| Formula | System | Method | Remark | Distance between the tin solute and its closest ruthenium neighbor [Å] | Distance between the tin solute and its closest carbon neighbor [Å] | Distance between the tin solute and its closest silicon neighbor [Å] | Bader charge of the Sn solute [e] | Magnetic moment of the Sn solute (Hirshfeld) [μ_B] | Voronoi atomic volume of segregated Sn [Å3] |
|---|---|---|---|---|---|---|---|---|---|
| tin at the coincidence-lattice interface between Ru(0001) and the Si-terminated (111) face of cubic 3C-SiC | most stable site, one solute atom per 0.76 nm², matched at 4:3 surface cells, rotated by 30°, SiC strained by 1.4% and 1.4% | r²SCAN | an idealized interface, with no sites tried inside the SiC | 2.67 | 2.82 | 2.95 | 0.65 | 0.00 | 15.3 |